With transition-state theory on optB88-vdW//r²SCAN+rVV10, we obtain for the reaction [C4H11Si]* + Ru(tmm)(CO)3 → [C4H11Si]Ru(tmm)(CO)2* + CO (Ru(tmm)(CO)3 = tricarbonyl(trimethylenemethane)ruthenium) at a full inhibitor layer of butylsilane (bound by SiH3(nBu) → SiC4H11* + ½ H2; 5.6 per nm²) on pristine TiN(100) (10 Pa gas pressure, 1.78 nm² cell) (remark: not checked against measurements; from a constrained structure, not a true saddle; its electronic state is in doubt; other bonds change too; with estimated vibrations) a log10 of the rate constant of the reaction from the adsorbed state in s⁻¹ (250 °C) of -54.1.
Calculations on the reaction [C5H14NSi]* + CoCp(CO)2 → C5H5* + [C5H14NSi]Co(CO)2* (CoCp(CO)2 = dicarbonyl(cyclopentadienyl)cobalt) at a full inhibitor layer of (dimethylamino)trimethylsilane (bound by SiMe3(NMe2) → SiC5H14N* + ½ H2; 2.0 per nm²), less one molecule per cell, on bare Co(0001) slab (10 Pa gas pressure, 1.47 nm² cell) with transition-state theory on optB88-vdW//r²SCAN+rVV10 (remark: not checked against measurements; from a constrained structure, not a true saddle; with estimated vibrations) yield a log10 of the rate constant of the reaction from the adsorbed state in s⁻¹ (250 °C) of -12.1.
Calculations on the reaction HfCl4 → HfCl3* + Cl* at a full inhibitor layer of butylphosphonic acid (bound by BuPO3H2 → PC4H10O3* + ½ H2; 5.7 per nm²), less one molecule per cell, on bare Ru(0001) (1.57 nm² cell, gas at 10 Pa) with transition-state theory on optB88-vdW//r²SCAN+rVV10 (remark: not checked against measurements; from a constrained structure, not a true saddle; the inhibitors move aside, over an unknown barrier; the reference layer relaxed to a lower form; the top may be a constrained point on the way into the layer; with estimated vibrations) yield a log10 of the rate constant of the reaction from the adsorbed state in s⁻¹ (250 °C) of -5.8.
Calculations on the reaction [C6H7N]* + MoCl5 → [C6H7N]·MoCl5 at a full inhibitor layer of aniline (bound by aniline → aniline*; 0.9 per nm²) on amorphous Al$_2$O$_3$ surface with 7.2 F atoms per nm² (10 Pa gas pressure, 1.11 nm² cell) with transition-state theory on rev-vdW-DF2//r²SCAN+rVV10 (remark: not checked against measurements; one patch of a glass that a learned potential made; the slab has a lower form; with estimated vibrations) yield a log10 of the rate constant of the reaction from the adsorbed state in s⁻¹ (400 °C) of 4.4.
Calculations on the reaction Hf(NMe2)4 → Hf(NMe2)3* + NMe2* (Hf(NMe2)4 = tetrakis(dimethylamido)hafnium) at a full inhibitor layer of aniline (bound by aniline + OH* → C6H6N* + H2O; 4.6 per nm²), less one molecule per cell, on hydroxylated monoclinic HfO2(-111), with 2.3 terminal OH and 2.3 bridging OH per nm² (1.31 nm² cell, gas at 10 Pa) with transition-state theory on HSE06-D3(BJ)//r²SCAN+rVV10 (remark: not checked against measurements; from a constrained structure, not a true saddle; with estimated vibrations) yield a log10 of the rate constant of the reaction from the adsorbed state in s⁻¹ (250 °C) of -34.0.
Calculations on the reaction Hf(NMe2)4 → Hf(NMe2)3* + NMe2* (Hf(NMe2)4 = tetrakis(dimethylamido)hafnium) at a full inhibitor layer of chlorotrimethylsilane (bound by SiMe3Cl → SiC3H9* + Cl*; 2.0 per nm²) on bare W(110) slab (10 Pa gas pressure, 1.48 nm² cell) with transition-state theory on r²SCAN+rVV10 (remark: not checked against measurements; from a constrained structure, not a true saddle; the inhibitors move aside, over an unknown barrier; the top may be a constrained point on the way into the layer; with estimated vibrations) yield a log10 of the rate constant of the reaction from the adsorbed state in s⁻¹ (250 °C) of 0.4.
Calculations on the reaction [C4H9S]* + Ru(EtCp)(NC4H4) → EtCp* + [C4H9S]Ru(NC4H4) (Ru(EtCp)(NC4H4) = (ethylcyclopentadienyl)(pyrrolyl)ruthenium) at a full inhibitor layer of butanethiol (bound by BuSH → C4H9S* + ½ H2; 6.1 per nm²) on bare Cu(111) slab (10 Pa gas pressure, 1.48 nm² cell) with transition-state theory on optB88-vdW//r²SCAN+rVV10 (remark: not checked against measurements; a structure isn't fully relaxed; a surface atom is drawn up, over an unknown barrier; an inhibitor lifts off the surface, over an unknown barrier; from a constrained structure, not a true saddle; with estimated vibrations) yield a log10 of the rate constant of the reaction from the adsorbed state in s⁻¹ (250 °C) of -24.8.
With transition-state theory on HSE06-D3(BJ)//r²SCAN+rVV10, we obtain for the reaction O-[C3H9Si]* + Ru(EtCp)(NC4H4) → O-Ru(NC4H4)* + [C3H9Si]EtCp (Ru(EtCp)(NC4H4) = (ethylcyclopentadienyl)(pyrrolyl)ruthenium) at a full inhibitor layer of (dimethylamino)trimethylsilane (bound by SiMe3(NMe2) + H* → SiC3H9* + C2H7N; 2.8 per nm²) on amorphous SiO$_2$ with 4.1×10¹⁴ OH/cm² (10 Pa gas pressure, 1.45 nm² cell) (remark: not checked against measurements; from a constrained structure, not a true saddle; one patch of a glass that a learned potential made; the slab has a lower form; with estimated vibrations) a log10 of the rate constant of the reaction from the adsorbed state in s⁻¹ (250 °C) of -34.3.